Calculated properties

aqueous [Pd(C2H8N2)2]²⁺, square planar, singlet, ligand bound by 4 amine N; ligand, in any protonation state: ethylenediamine by ωB97M-V/SMD//B3LYP-D4 with no outer waters => Wiberg bond order from Pd to the ligand's amine N 0.38